Simulation summary

the study of doping limits (r2SCAN, against HSE06's band edges) gives Zn3BeS4 (space group I-42m) a p-type Fermi-level pinning energy above the valence-band maximum of -0.21 eV, an upper limit of the Fermi level under n-type doping, measured down from the CBM of 0.71 eV and a larger of the n-type and p-type doping limits of 0.71 eV.
the study of doping limits (r2SCAN+rVV10, against HSE06's band edges) predicts that AgZnGaTe3 (space group I-42d) has a p-type Fermi-level pinning energy above the valence-band maximum of 0.13 eV and an upper limit of the Fermi level under n-type doping, measured down from the CBM of 0.62 eV.
the study of doping limits (r2SCAN, against HSE06's band edges) gives Zr3WN6 (space group Iba2) a p-type Fermi-level pinning energy above the valence-band maximum of 1.43 eV and an upper limit of the Fermi level under n-type doping, measured down from the CBM of 0.97 eV.
the study of doping limits (r2SCAN, against HSE06's band edges) predicts that chalcopyrite-type ZnGeP2 has a p-type Fermi-level pinning energy above the valence-band maximum of -0.15 eV and an upper limit of the Fermi level under n-type doping, measured down from the CBM of 0.23 eV.
the study of doping limits (r2SCAN+rVV10, against HSE06's band edges) gives Mg2CdTeSe2 (space group P3m1) a p-type Fermi-level pinning energy above the valence-band maximum of -0.55 eV and an upper limit of the Fermi level under n-type doping, measured down from the CBM of -0.05 eV.
the study of doping limits (r2SCAN+rVV10, against HSE06's band edges) predicts that Ga2GeTe (space group I-42d) has a p-type Fermi-level pinning energy above the valence-band maximum of -0.18 eV and an upper limit of the Fermi level under n-type doping, measured down from the CBM of 0.41 eV.
the study of doping limits (r2SCAN, against HSE06's band edges) gives MgB2C2 (space group Cmce) a p-type Fermi-level pinning energy above the valence-band maximum of 0.47 eV, an upper limit of the Fermi level under n-type doping, measured down from the CBM of -0.33 eV and a larger of the n-type and p-type doping limits of 0.47 eV.
the study of doping limits (r2SCAN, against HSE06's band edges) gives inverse spinel MgAl2O4 (space group P4122) a p-type Fermi-level pinning energy above the valence-band maximum of 2.42 eV and an upper limit of the Fermi level under n-type doping, measured down from the CBM of 1.22 eV.
the study of doping limits (r2SCAN+rVV10, against HSE06's band edges) predicts that ordered MgTe0.25Se0.75 (space group P-43m) has a p-type Fermi-level pinning energy above the valence-band maximum of 0.55 eV and an upper limit of the Fermi level under n-type doping, measured down from the CBM of -0.88 eV.
the study of doping limits (r2SCAN, against HSE06's band edges) gives ordered Mg0.5Zn0.5SiAs2 (space group I-4) a p-type Fermi-level pinning energy above the valence-band maximum of 0.18 eV and an upper limit of the Fermi level under n-type doping, measured down from the CBM of 0.34 eV.
the study of doping limits (r2SCAN+rVV10, against HSE06's band edges) gives Ba3GeO (space group Pnma) a p-type Fermi-level pinning energy above the valence-band maximum of -0.48 eV.
the study of doping limits (r2SCAN, against HSE06's band edges) predicts that Li2Ga7 (space group R3m) has a p-type Fermi-level pinning energy above the valence-band maximum of -0.30 eV and an upper limit of the Fermi level under n-type doping, measured down from the CBM of -0.01 eV.
the study of doping limits (r2SCAN+rVV10, against HSE06's band edges) predicts that HgInAsSe (space group R3m) has a p-type Fermi-level pinning energy above the valence-band maximum of 0.77 eV.
the study of doping limits (r2SCAN, against HSE06's band edges) gives Ba3Rh(CN)3 (space group P63/m) a p-type Fermi-level pinning energy above the valence-band maximum of -0.35 eV.
the study of doping limits (r2SCAN, against HSE06's band edges) gives Li3In(PO4)2 (space group C2/m) a p-type Fermi-level pinning energy above the valence-band maximum of 1.72 eV.
the study of doping limits (r2SCAN+rVV10, against HSE06's band edges) gives CdSnSbP (space group I212121) a p-type Fermi-level pinning energy above the valence-band maximum of -0.13 eV, an upper limit of the Fermi level under n-type doping, measured down from the CBM of -0.47 eV and a lesser of the p-type doping limit above E_V and the n-type doping limit below E_C of -0.47 eV.